Mg replacing Al at the 180° (11-20) DW in wurtzite-phase AlN, the armchair inversion boundary, charge -1, one defect per 107 Å² of wall by r2SCAN on r2SCAN+rVV10 geometries (remark: not checked against measurements; uncorrected for its images' field, which can attract the wall) → defect–domain-wall binding energy (positive = attractive) 0.019 eV, absolute difference in defect energy between the two domains 0.000 eV
a-In-Ga-O (cation ratio In:Ga = 1:5), Ga atom (with a share of the trapped electrons; neighbours O at 1.84, 1.87 and 1.93 Å; nearest metal Ga at 2.43 Å; 4.58 Å from the defect) at an O vacancy holding one H (charge -1; as H on metal; the missing O was bonded to 3 Ga; nearest metals Ga at 1.9 Å, Ga at 2.0 Å, Ga at 2.6 Å, Ga at 3.2 Å and Ga at 3.4 Å) by LAK on r2SCAN geometries (remark: such values missed their lab check; a learned potential made the glass; metals trap two of the electrons, and in HSE06 such forms are almost never as stable as charge +1) → gallium-71 quadrupolar coupling C_Q 21.6 MHz, asymmetry parameter of the nuclear quadrupole interaction 0.66